We ran r2SCAN with HSE06 band edges on a CoSi contact on AlP (110) (remark: this method failed a lab check: a barrier's change between two contacts on one III–V crystal; this method failed a lab check: a barrier's change between two nitrides or other such compounds on Si or Ge) and found that its barrier height ΦBn is 0.93 eV and its barrier height ΦBp is 1.33 eV.

When CoSi₂(001)/Si(001) interface, sevenfold-coordinated structure, with Mo substituted for Co (sheet concentration of 1.69×10¹⁴ atoms/cm²) is calculated with r2SCAN (remark: another sort of site lies lower; a lone dopant may differ; an idealized interface; this method failed its lab check), the Schottky barrier height for electrons is 0.40 eV and the hole barrier height is 0.37 eV.

We ran HSE06 on NiSi(010)/Si(001) interface with Ir substituted for Ni (sheet concentration of 1.69×10¹⁴ atoms/cm²) (remark: an idealized interface; the same calculation in r2SCAN failed its lab check) and found that its Schottky barrier height for electrons is 0.76 eV and its hole barrier height is 0.39 eV.

When Ti2Ga3 on InGaAs2(001) is calculated with r2SCAN with HSE06 band edges (remark: this method failed its lab check), the barrier height ΦBn is -0.09 eV and the barrier height ΦBp is 0.61 eV.